DFT results

formula & method & remark & thermochemical threshold at 0 K [eV] \\
\hline
the gas-phase ion-pair formation e⁻ + RuO2(OH) → RuO2⁺ + OH⁻ + e⁻ & PBE0-D3(BJ)//ωB97X-D3(BJ) & not checked against measurements & 11.57 \\
dissociative electron attachment to gas-phase SiF2ClI yielding SiF2I⁻ + Cl & r2SCAN-D4//ωB97X-D3(BJ) & not checked against measurements & 2.00 \\
reaction FeBr(CO)2(g) + e⁻ → Fe(CO)2(g) + Br⁻(g) & B2GP-PLYP-D3(BJ)//ωB97X-D3(BJ) & not checked against measurements; the double hybrid and the other functionals disagree; a ground state's spin is unsure; spin-contaminated & -0.28 \\
gas-phase dissociative ionization e⁻ + Mg(OH)(OEt) → Mg(OEt) + OH⁺ + 2 e⁻ & PBE0-D3(BJ)//ωB97X-D3(BJ) & not checked against measurements & 17.33 \\